[r2SCAN molecular dynamics] α-quartz SiO2(0001) with 9.7 geminal silanols per nm², then modified (added HCl: 0.7 per nm²), recoil ejection of HCl from the surface, kick along the outward normal to the group HCl as a whole, which has no covalent bonds to the surface and whose Cl is outermost, 1.44 nm² cell at 0 K, one trajectory after a recoil of 0.4004 eV: magnetic moment summed over the atomic spheres of the HCl at 37.3 fs = 0.00 μB, magnetic moment summed over the atomic spheres of the HCl at 83.8 fs = 0.00 μB, magnetic moment summed over the atomic spheres of the HCl at 157.3 fs = 0.00 μB